Formula; Case; Functional; Remark; ΔEB(Ga 1s, initial state) with respect to the pristine-film Ga average [eV]; Initial-state contribution to the Ga 1s binding energy shift, referenced to the same atom with no defect present [eV]
amorphous Ga-Zn-O with Ga:Zn = 5:1; "Ga atom (bonded to 4 O; 3.80 Å from the defect) at an O vacancy holding one H (charge -1; as H on metal; the missing O was bonded to 2 Ga and 1 Zn; nearest metals Ga at 1.4 Å, Ga at 1.8 Å, Zn at 2.8 Å, Ga at 3.2 Å and Ga at 3.3 Å)"; DFT-r2SCAN; "not checked against measurements; a learned potential made the glass; metals trap two of the electrons; without the cell's charged background, about 0.2 eV higher per unit of positive charge; with the core hole its sign may differ"; -0.24; -0.19
a-InGaZnO (In:Ga:Zn = 1:4:1); "Ga atom (bonded to 5 O and 1 H; to 5 O without the defect; 1.92 Å from the defect) at an O vacancy holding one H (charge -1; as H on metal; the missing O was bonded to 2 Ga; nearest metals Ga at 1.9 Å, Ga at 2.3 Å, Zn at 2.6 Å, Ga at 2.9 Å and Zn at 3.0 Å)"; DFT-r2SCAN; "not checked against measurements; a learned potential made the glass; metals trap two of the electrons, and in HSE06 such forms are almost never as stable as charge +1; without the cell's charged background, about 0.2 eV higher per unit of positive charge; with the core hole its sign may differ"; -0.02; 0.01
amorphous In-Ga-O with In:Ga = 1:5; "Ga atom (bonded to 5 O; 3.76 Å from the defect) at interstitial H (charge +1; as a hydroxyl; nearest metals Ga at 2.3 Å, In at 2.6 Å, Ga at 2.7 Å, In at 2.9 Å and In at 2.9 Å)"; DFT-r2SCAN; "not checked against measurements; a learned potential made the glass; without the cell's charged background, about 0.2 eV higher per unit of positive charge; with the core hole its sign may differ"; 0.83; 0.06